Computed values

| Crystal | Symmetry | System | experiment | Functional | Remark | Magnetic moment [μB/atom] |
|---|---|---|---|---|---|---|
| Ni₄Pt₄Co | I4/mmm | (100) slab, 7.9-Å-thick slab | - | r2SCAN | - | 0.83 |
| AlFe₃Ge | R-3m | (10-11) slab, 8.4-Å-thick slab | - | HISS | - | 1.61 |
| RuKO₃ | P2₁/c | - | - | WC | doubtful: the k-mesh, or the interpolation on it, may be too coarse | 0.05 |
| FeNi₃ | P4/mmm | - | Fe0.25Ni0.75 (Pm-3m): saturation moment per atom = 1.22 μB (single crystal, 300 K, atomically ordered, volume magnetization) | BEEF-vdW | - | 1.11 |
| MgCoO3 | R-3 | (0001) surface, 9.0 Å film | - | PBEsol | - | 0.20 |
| Np2Rh2In | P4/mbm | - | - | r2SCAN | - | 1.50 |
| VMo | Fd-3m | (001) surface, 10.6 Å film | - | LDA+SOC | doubtful | 0.27 |
| AlGa₅Mn₆ | Cmmm | - | - | PBEsol | - | 1.19 |
| MnY₂S₄ | Fd-3m | - | - | HSE06 | - | 0.71 |
| CoLaSb₂ | P4/nmm | - | - | r2SCAN | - | 0.33 |
| VF₃ | Pnma | (001) slab, 7.8-Å-thick slab | - | PBEsol | - | 0.50 |
| VK₂Cl₃F | Immm | (010) slab, 9.8-Å-thick slab | - | r²SCAN+rVV10 | not the ground state | 0.43 |
| MnKCl₃ | P2₁/m | (010) slab, 7.8-Å-thick slab | - | EV93 | not the ground state | 1.00 |
| MnTl₂BrCl₅ | I4mm | - | - | PBEsol | - | 0.33 |
| LuFeNO | P4/mmm | (110) surface, 4.6 Å film | - | PBEsol | - | 0.98 |
| Cu₅V | P2/m | - | - | vdW-DF-C09 | - | 0.38 |
| MnTiS₄ | C2/m | - | - | BEEF-vdW | - | 0.50 |
| CuSnO3 | Pmma | - | - | HSE06+D3(BJ) | - | 0.20 |
| MnPbBr₄ | P2/m | - | - | HLE16 | - | 0.83 |
| Pt₃V | P6₃/mmc | (0001) slab, 8.9-Å-thick slab | - | HSE06 | - | 0.35 |
| NiInO₃ | R3c | - | - | WC | - | 0.18 |
| OsKOBr₄ | C2/m | sheet, 2-layer slab | - | HSE06+D3(BJ) | doubtful | 0.07 |
| Rh₂NpGe₂ | I4/mmm | (100) slab, 4.0-Å-thick slab | - | PBEsol | - | 0.74 |
| MnSeTe | P3m1 | sheet, 3 layers | - | r²SCAN+rVV10 | - | 1.02 |